Computed values

ωB97X-D3(BJ) run on gaseous Al(SH)3⁻, doublet, anion of: tris(sulfanyl)aluminium finished: distance from the aluminum centre to a ligand sulfur atom = 2.277 angstrom, smallest S–Al–S bond angle = 103 degrees, largest sulfur–aluminum–sulfur bond angle = 111 degrees
ωB97X-D3(BJ) run on gaseous Al(SH)2⁺, singlet, cation of: bis(sulfanyl)aluminium finished: distance from the aluminum centre to a ligand sulfur atom = 2.101 angstrom, S-Al-S bond angle = 178 degrees
ωB97X-D3(BJ) run on gaseous AlS⁻, singlet, anion of: aluminium monosulfide finished: internuclear separation R(Al–S) = 2.081 angstrom
ωB97X-D3(BJ) run on gaseous Al(SH)⁻, doublet, anion of: (sulfanyl)aluminium (remark: more diffuse functions might bind the anion more) finished: internuclear separation R(Al–S) = 2.331 angstrom